## In4CuNa [No. 63]
DFT-r2SCAN results
density: 6.56 g/cm³
energy above competing phases: 15 meV/atom
cohesive energy: 2.57 eV/atom
states at Fermi level: 0.30 per eV per atom

## NaHSO4·H2O [No. 9]
r2SCAN+rVV10 results
formation energy: -1.48 eV per atom
experiment: formation enthalpy -339.2 kcal/mol for NaHSO4(H2O) (298 K)

## MoYB4 [No. 55]
r2SCAN+rVV10 results
density: 5.98 g/cm³
energy above competing phases: -42 meV/atom
cohesive energy: 6.59 eV/atom

## CaH [No. 129]
r2SCAN+rVV10 results
density: 1.64 g/cm³
energy above competing phases: 27 meV/atom
cohesive energy: 2.77 eV/atom
states at Fermi level: 0.46 per eV per atom

## In5ZnZr6 [No. 65]
DFT-r2SCAN results
bulk modulus: 101 GPa

## PtSc [No. 62]
DFT-r2SCAN results
energy of the cheapest swap of two unlike atoms: 2.61 eV

## CoNiSb2 [P-3m1]
DFT-r2SCAN results
calculated band gap: 0.00 eV

## Rh3Cd2Sn [Cmmm], (151) surface
DFT-r2SCAN results
surface energy: 1.54 J/m²

## wurtsalt ZnZrN2 [P3m1]
evGW0 from r2SCAN results
least direct gap by evGW0: 3.98 eV

## Cu3K3P2 [No. 166]
r2SCAN+rVV10 results
bulk modulus: 33 GPa

## Al2Ca3P4 [No. 15]
derived from HSE06, and from the study of doping limits (r2SCAN, against HSE06's band edges) results
span between the two doping limits: 2.34 eV

## ThNb2O7 [C2/m]
DFT-r2SCAN results
net magnetic moment: 0.00 μB per atom